- low-cristobalite SiO2 (101) facet terminated by single silanols at 4.9/nm², V atom (in Cl2H2O2V; bonded to 2 O and 2 Cl, and to O of the surface) of the adsorbed product of the step O-VOCl2* + H2O → O-VCl2(OH)2* (earlier: VOCl3 binds at O-H and loses Cl as HCl), coverage 0.61 per nm²: HSE06 ΔSCF on r2SCAN+rVV10 geometries (remark: not checked against measurements; the product may have lower forms; less sure, as electrons probably drifted into a level that the hole pulls down; less sure for a transition metal in a compound) core-level V 2p3/2 binding-energy shift (relative to V bonded to O and 3 Cl in gaseous VOCl3) -0.21 eV